Computed values

We ran transition-state theory on RPBE//r²SCAN+rVV10 on the reaction (O)2GaEt* + H2O → (O)2Ga(OH)* + C2H6 (co-reactant's ligand exchange; following O-H* + GaEt3 → O-GaEt2* + C2H6 and then O-H* + O-GaEt2* → (O)2GaEt* + C2H6; the grafted Ga is bonded to two O and two OH of the surface) on hydroxylated β-Ga2O3(010), with 5.8 terminal OH and 5.8 bridging OH per nm² (1.37 nm² cell) (remark: r2SCAN+rVV10 missed its lab check on barriers; a higher saddle may lie on the way; the barrier may be largely the molecule's release from another site) and found that its lg(r/s⁻¹) per free surface site, gas → TS, 1 Torr, 200 °C is -10.6, its lg(r/s⁻¹) per free surface site, gas → TS, 1 Torr, 300 °C is -8.5, its lg(r/s⁻¹) per free surface site, gas → TS, 1 Torr, 400 °C is -7.0, its log10[k(100 °C)/s⁻¹], starting from the adsorbed state is -6.4, its log10[k(200 °C)/s⁻¹], starting from the adsorbed state is -2.4 and its log10[k(300 °C)/s⁻¹], starting from the adsorbed state is 0.2.